Simulation summary

| compound | space group | method | remark | result |
|---|---|---|---|---|
| tetragonal NaBeP | #129 | PBEsol | - | volume per atom 15.6 Å³/atom |
| tetragonal La$_{2}$NiGaC | #123 | HISS | - | volume per atom 21.3 Å³/atom |
| monoclinic ZrTi$_{2}$Pt$_{3}$GeSi$_{2}$ | #8 | optB88-vdW | doubtful: it includes the strain energy of another functional's geometry | alloy formation enthalpy from the Imm2 parent compounds Ti$_{3}$Pt$_{3}$GeSi$_{2}$ and Zr$_{3}$Pt$_{3}$GeSi$_{2}$ 9.653 meV/atom |
| Nb2TiMo2 | I4/mmm | HSE03 | - | calculated E$_{g}$ 0.00 eV |